DFT results

HSE06 on r²SCAN geometries run on a-InGaZnO₄ at a low density of 4.75 g/cm³, H atom (neighbours In at 2.30 Å (which has 5 O); nearest O at 2.24 and 2.29 Å) with the most spin in its sphere at interstitial H (charge 0; as H on metal; nearest metals In at 2.3 Å, In at 2.5 Å, In at 2.6 Å, Ga at 2.7 Å and In at 2.8 Å) (remark: a learned potential made the glass; the structure isn't a minimum in HSE06; this form is never the stable one in HSE06) finished: isotropic ¹H hyperfine coupling = 1178 MHz, principal ¹H hyperfine value (smallest in size) = 1173 MHz, principal ¹H hyperfine value (middle in size) = 1179 MHz, principal ¹H hyperfine value (largest in size) = 1181 MHz